At the DFT (r2SCAN) level, Na5YMo4O16 (I41/a) shows a hole mass (in the ab plane) of 12 m_e and a hole mass (along c) of 13 m_e. According to DFT (r2SCAN), LiAg2Bi3S6 (lithium silver bismuth sulfide) (C2/m) has a hole mass (along b) of 0.30 m_e, a hole mass (at 2° from c) of 0.40 m_e and a hole mass (at 2° from the normal to the bc plane) of 5.0 m_e. According to r2SCAN+rVV10, C6H12Cl2MnN4O2 (P2_1/c) has a hole mass (along a) of 18 m_e. According to r2SCAN+rVV10, NaHgPS4 (I-4) has a hole mass (in the ab plane) of 1.9 m_e and a hole mass (along c) of 4.8 m_e.